DFT results

crystal  system  theory  remark  C_Q(¹⁷O) [MHz]
a-InGaZnO₄ (cooling rate 3 K/ps)  O atom (bonded to 2 In and 1 Zn; to 2 In, 1 Ga and 1 Zn without the defect; 1.60 Å from the defect) at an O vacancy holding two H (charge +2; as one H on metal and a hydroxyl; the missing O was bonded to 1 In, 1 Ga and 2 Zn; nearest metals Ga at 1.9 Å, Zn at 2.1 Å, Zn at 2.5 Å, In at 2.6 Å and Ga at 3.5 Å)  HSE06 on r2SCAN geometries  such values missed their lab check; a learned potential made the glass; includes a lasting rearrangement of the glass  4.34